AuIn (space group P63/mmc); PET-OMat-S (machine-learned potential); formation energy -0.24 eV per atom [measured: AuIn (phase not stated): formation enthalpy = -10.8 kcal/mol, or -0.234 eV/atom (298.15 K)]
Au2 Ba8 P1 (space group C2/m, #12); DFT-HSE06 (remark: doubtful: it includes the strain energy of another functional's geometry); formation energy -0.49 eV per atom